Q: What does DFT (PBEsol) give for Sn2HfRuO6 [P4/mmm] (with the lattice vectors of Sn2HfZrO6)?
A: The density of states within about 0.2 eV of the Fermi level is 0.395 states/eV per atom, the spin polarisation near the Fermi level is -19.89 % and the largest spin moment on one atom is 1.050 μB.

Task: estimate the PBE+D3(BJ) result for TaWSe2Te2 [P-6m2] (+0.75% biaxial strain parallel to (0001)).
Answer: density of states within about 0.2 eV of the Fermi level 0.825 states/eV per atom, energy relative to the unstrained cell 0.642 meV/atom and mean in-plane stress, positive in tension 0.536 GPa

Q: What does r2SCAN meta-GGA give for Mg6Zn2BN [P4/mmm]?
A: The density of states within about 0.2 eV of the Fermi level is 0.394 states/eV per atom, the shear modulus (Hill average) is 34.08 GPa, the Young's modulus (Hill average) is 86.51 GPa, the elastic constant C11 is 131.2 GPa, the elastic constant C12 is 23.33 GPa and the elastic constant C13 is 30.73 GPa.

Task: estimate the r2SCAN meta-GGA result for fcc Cu.
Answer: density of states within about 0.2 eV of the Fermi level 0.286 states/eV per atom, mean Fermi velocity 11.39 10⁵ m/s, shear modulus (Hill average) 57.54 GPa, Young's modulus (Hill average) 154.4 GPa, elastic constant C11 201.1 GPa and elastic constant C12 143.8 GPa
When Cu (Fm-3m) is measured, the shear modulus is 45.5 GPa (polycrystal, 291 K, worked, oscillation method), the Young's modulus is 123 GPa (fcc), the C11 is 168.4 GPa (cubic, single crystal, 298 K) and the C12 is 121.4 GPa (A1, single crystal, 298 K, adiabatic).

Q: What does r2SCAN meta-GGA give for TiWAl6 [C2/m] (+3% uniaxial strain along [010])?
A: The density of states within about 0.2 eV of the Fermi level is 0.239 states/eV per atom, the energy relative to the unstrained cell is 8.241 meV/atom and the uniaxial stress, positive in tension is 5.842 GPa.

Q: What does WC give for MnFePd6 [P4/mmm]?
A: The density of states within about 0.2 eV of the Fermi level is 0.730 states/eV per atom, the spin polarisation near the Fermi level is -10.76 % and the largest spin moment on one atom is 3.746 μB.

Q: What does AM05 give for CuZr [Cmcm]?
A: The density of states within about 0.2 eV of the Fermi level is 0.913 states/eV per atom.

Q: What does DFT (PBEsol) give for Ti5WC3 [Cm]?
A: The density of states within about 0.2 eV of the Fermi level is 0.608 states/eV per atom.

Task: estimate the LDA (VWN) result for a 2D slab of MoZrSe4 (with the lattice vectors of MoReSe4).
Answer: density of states within about 0.2 eV of the Fermi level 0.681 states/eV per atom

Q: What does DFT (PBEsol) give for HgSe [P3121] (with the lattice vectors of HgS) (remark: doubtful)?
A: The density of states within about 0.2 eV of the Fermi level is 0.418 states/eV per atom.

Task: estimate the DFT (PBE) result for GaAlNAs [P3m1] (+1% biaxial strain parallel to (0001)).
Answer: density of states within about 0.2 eV of the Fermi level 0.135 states/eV per atom, energy relative to the unstrained cell 1.821 meV/atom and mean in-plane stress, positive in tension 1.631 GPa

Q: What does rev-vdW-DF2 give for CrTeO6 [P4mm] (remark: doubtful)?
A: The density of states within about 0.2 eV of the Fermi level is 0.140 states/eV per atom.